At the HSE06 level, V_Si near the fully strained Si0.5Ge0.5/Si(001) heterointerface (4.9 Å into the Si0.5Ge0.5 from interface 1, at a site bonded to 2 Ge + 2 Si) (remark: one site in one model; shallow levels aren't counted) shows an energetically favoured charge state with EF at the top of the Si0.5Ge0.5 valence band of 0.00 e and a thermodynamically stable charge state at EF = E_CBM in Si0.5Ge0.5 of -2 e.

At the TASK level, a Si dangling bond (backed by two Si and one Ge, a centre of the Pb family) with B in place of the Si near the interface of SiO2/Si0.5Ge0.5(001) interface with the Si0.5Ge0.5 strained to Si (0.9 Å into the Si0.5Ge0.5 from interface 1) (remark: one site in one model; shallow levels aren't counted) shows an energetically favoured charge state with EF at the top of the Si0.5Ge0.5 valence band of 0.00 e and a thermodynamically stable charge state at EF = E_CBM in Si0.5Ge0.5 of -1 e.

At the TASK level, a Si dangling bond (backed by one Ge, one O and one Si) near the interface of HfO2/SiO2 on Si0.5Ge0.5(001) strained to Si (0.4 Å into the Si0.5Ge0.5 from interface 4, the lower (001) face of Si0.5Ge0.5 against SiO2) (remark: one site in one model; shallow levels aren't counted) shows an energetically favoured charge state with EF at the top of the Si0.5Ge0.5 valence band of 0.00 e and a thermodynamically stable charge state at EF = E_CBM in Si0.5Ge0.5 of -1 e.